Computed values

La2NSeF(110) surface (C2/m), 3.8 Å thick by HISS (remark: doubtful: the cells may differ in a second way, such as a distortion that only some of them made, so their differences needn't come from the stated change) → ionization potential 4.34 eV
Zr3SSe5 (P31m), atomically thin sheet, 2L by HSE06+D3 → ionization potential 6.30 eV
SbS2 (C2/m), atomically thin sheet, 4L by HSE06+D3 → ionization potential 5.14 eV
K2RbCs3Sb2(11-20) surface (P3m1), 9.2 Å thick by HSE → ionization potential 2.57 eV
SiC, P substituting for Si in a sheet, 6.25% P by HSE → ionization potential 3.34 eV
Ga2SeS, neutral Se-on-Ga antisite defect (next to 1 Ga, 1 S and 2 Se) in a sheet, supercell size: 32 atoms by PBEsol+D3 (remark: doubtful) → ionization potential 5.32 eV
MoCu2Se4 (P-42m), atomically thin sheet, 2L by LAK → ionization potential 5.40 eV
WSrO4(110) surface (Cmc2_1), 3.7 Å thick by BEEF-vdW → ionization potential 6.75 eV
Mo2SeTe3 (P2/m), sheet, 2 layers by r²SCAN → ionization potential 5.24 eV
HgGa2Se2, (010) film, about 9 Å thick ({11-20} on the underlying hexagonal axes), with S for the outermost Se by sX-LDA → ionization potential 5.18 eV
CaFAt, sheet by GGA-PBEsol → ionization potential 5.72 eV
Li3BrI2(100) surface (Imm2), 10.9 Å thick by optB86b-vdW → ionization potential 6.65 eV